Simulation summary

Within EAM (force field), an AgPt4(0 0 1) slab [C2/m, No. 12] (12.0 Å slab) is found to have a surface energy of 2.9 J/m2. Within DFT-r2SCAN, the point defect Vac_Al⁰ (next to 3 N and 1 P) in Al2In2N3P [Pm, No. 6] (32 atoms per supercell) is found to have a density of states within about 0.4 eV of the Fermi level of 0.239 states/eV per atom. Within DFT-HSE06, the point defect Ge_Si (next to 1 Rh, 1 Si and 7 Y) in RhY3Si3 [P-1, No. 2] (1 out of 12) is found to have a substitution energy of -0.1 eV. The point defect Zn_Co in Al3Co2 [I4/mmm, No. 139] (1 out of 10) was studied in DFT-HSE06, where its density of states within about 0.4 eV of the Fermi level equals 0.108 states/eV per atom, its spin polarisation near the Fermi level equals 57.02 %, its net spin moment of the cell equals 8.004 μB and its largest spin moment on one atom equals 1.350 μB. Within TM, RhMgSi2 [Cmcm, No. 63] is found to have a density of states within about 0.4 eV of the Fermi level of 0.271 states/eV per atom. Within DFT-PBEsol, an InZnRhZr(1 1 0) slab [F-43m, No. 216] (4.6 Å slab) is found to have a surface energy of 1.5 J/m2. The (10-10) surface of Pb5SnS4Se2 [P-3m1] (7.3 Å film) was studied in DFT-r2SCAN, where its surface energy equals 0.3 J/m2. Within PET-OMat-S (machine-learned potential), Al3Cu8 [C2/m, No. 12] is found to have a volume of 12 Å³/atom. Within DFT-r2SCAN, the (001) surface of Pd3AuZn [C2/c] (9.0 Å film) is found to have a density of states within about 0.2 eV of the Fermi level of 0.457 states/eV per atom. ZnSr3Hg4O8 [R-3m, No. 166] was studied in DFT (LDA), where its computed band gap equals 1.7 eV. The point defect Ti_Sn in stannite CCdTS (1 out of 4) was studied in CAM-B3LYP, where its computed widest gap near the Fermi level equals 4.347 eV and its computed gap between filled and empty levels equals 4.347 eV. Measurements on undoped Cu2CdSnS4 (tetragonal, I-42m) find a band gap of 1.38 eV. Ba substituting for Rb in RbMgH2F [P4/mmm] (1 in 8) was studied in DFT (LDA), where its computed widest gap near the Fermi level equals 2.119 eV and its computed gap between filled and empty levels equals 0.000 eV.